Simulation summary

Formula; Case; Theory; Remark; log10 of the uptake rate ratio, TiN(100) versus Si3N4, 150 °C; log10 of the uptake rate ratio, TiN(100) versus Si3N4, 250 °C; log10 of the uptake rate ratio, TiN(100) versus Si3N4, 350 °C
clean (100) face of TiN versus amorphous Si3N4 carrying 4.3 NH2 and 4.3 NH groups per square nanometer; "initial uptake of bis(ethylcyclopentadienyl)ruthenium after the inhibitor pyridine (100 Pa; a layer with a one-molecule gap in each cell wherever it stays), precursor supplied at 10 Pa"; transition-state theory on optB88-vdW//r2SCAN+rVV10 (no better than guessing on published processes); "r2SCAN+rVV10 missed its lab check on sticking probabilities; first steps on ideal surfaces, not a film's selectivity; one patch of a glass that a learned potential made; the slab has a lower form; this approach missed its lab check on selectivity; uptake on Si3N4 is rough; uptake on TiN(100) may be too low"; -45.1; -36.4; -30.5